DFT results

According to DFT-r2SCAN, B at the Σ5 (310)[001] symmetric tilt grain boundary in fcc Ir (interstitial segregant, 4.28 atoms/nm² of boundary) has a closest B-Ir approach of 2.07 Å, a Bader partial charge on the B solute of 0.41 e and an expansion normal to the boundary relative to the clean boundary of 0.16 Å.